Simulation summary

Within r²SCAN, K2CaF4 (I4/mmm) is found to have a shear modulus of 21 GPa and a Young's modulus of 53 GPa.

Experimentally, TiO2 (tetragonal) has a bulk modulus of 206 GPa (293 K, polycrystal average from single-crystal data). Within r2SCAN+U+rVV10, titanium dioxide(B) is found to have a bulk modulus of 201 GPa.

Within r²SCAN, an orthorhombic YPtAl(210) slab (Pnma, #62) is found to have a surface energy of 1.38 J/m².

triclinic Ti₄Sb₇Se₁₇ (P1̄, #2) was studied in r2SCAN+D4, where its density equals 5.33 g/cm³, its energy above competing phases equals 50 meV/atom and its states at Fermi level equals 0.21 per eV per atom.

tetragonal Pd₄Zn₃Si (P4/mmm, #123) was studied in GGA-PBEsol, where its magnetic moment equals 0.00 μB per atom.

Within r²SCAN, rhombohedral ScAlF₆ (R3̄, #148) is found to have a formation energy of -4.07 eV per atom.

Within r²SCAN, triclinic Zn₂GaF₇ (P1̄, #2) is found to have a shear modulus of 35 GPa and a Young's modulus of 93 GPa.

Within r2SCAN+rVV10, the (122) surface of Cd4TeSe3 (Pmm2) is found to have a surface energy of 0.44 J/m².